Computed values

Compound & Case & Theory & Remark & Activation barrier (from the adsorbed state) [eV] & Transition-state energy (relative to the separated reactants) [eV] & Reverse barrier (from the adsorbed products) [eV] \\
\hline
α-cristobalite SiO₂(101) with a single-silanol surface concentration of 4.9 × 10¹⁴ cm⁻² & reaction O-BEt2* + NH3 → O-BEt(NH2)* + C2H6 (co-reactant's ligand exchange; following O-H* + BEt3 → O-BEt2* + C2H6; the grafted B is bonded to one O of the surface), 1.63 nm² surface cell & HSE06-D3(BJ)//r²SCAN+rVV10 with a CCSD(T) cluster correction & r2SCAN+rVV10 missed its lab check on barriers & 1.77 & 0.88 & 2.02 \\